First-principles data

Within DFT (r2SCAN), W (Pm-3n) (A15 structure, in tension along [100], other stresses relaxed) is found to have an ε<sub>trans</sub> (⊥ load, ⊥ [010]) at ε<sub>axial</sub> = +1% of -0.2 %, an ε<sub>trans</sub> (⊥ load, ⊥ [010]) at ε<sub>axial</sub> = +2.5% of -0.5 %, an ε<sub>trans</sub> (⊥ load, ⊥ [010]) at ε<sub>axial</sub> = +5% of -0.9 %, an ε<sub>trans</sub> (⊥ load, ⊥ [010]) at ε<sub>axial</sub> = +7.5% of -1.4 %, an ε<sub>trans</sub> (⊥ load, ⊥ [010]) at ε<sub>axial</sub> = +10% of -1.8 % and an ε<sub>trans</sub> (⊥ load, ⊥ [010]) at ε<sub>axial</sub> = +12.5% of -2.4 %.
Within DFT (r2SCAN), a periodically ordered alloy containing 1 Rh_Ru per 16 Ru lattice sites in Ru (P6<sub>3</sub>/mmc) (Ru<sub>15</sub>Rh (P-6m2), uncharged cell, stretched in the [0001] direction with all other strains free to relax) is found to have an ε<sub>trans</sub> (⊥ load, ⊥ [2-1-10]) at ε<sub>axial</sub> = +10.9% of -1.9 %, an ε<sub>trans</sub> (⊥ load, ⊥ [2-1-10]) at ε<sub>axial</sub> = +12.5% of -2.2 % and an ε<sub>trans</sub> (⊥ load, ⊥ [2-1-10]) at ε<sub>axial</sub> = +15% of -2.7 %.
Within DFT (r2SCAN), a periodically ordered alloy containing 1 Hf_Mo per 16 Mo lattice sites in Mo (Im-3m) (neutral Mo<sub>15</sub>Hf supercell, space group Pm-3m, uniaxial tension along [100], transverse stresses relaxed) is found to have a transverse strain along [010] at 1% tensile strain of -0.3 %, a transverse strain along [010] at 2.5% tensile strain of -0.6 %, a transverse strain along [010] at 5% tensile strain of -1.3 %, a transverse strain along [010] at 7.5% tensile strain of -1.8 %, a transverse strain along [010] at 10% tensile strain of -2.5 % and a transverse strain along [010] at 12.5% tensile strain of -3.2 %.